NbI2Cl2 (space group Immm, #71) was studied in r2SCAN+rVV10, where its density equals 4.60 g/cc, its signed distance to the hull of all other phases (positive above) equals -18 meV atom⁻¹ and its E_coh equals 3.55 eV atom⁻¹.

CdAlBiTe (space group R3m, #160) was studied in r2SCAN with spin-orbit coupling, where its electronic band gap (r2SCAN meta-GGA, SOC included) equals 0.00 eV.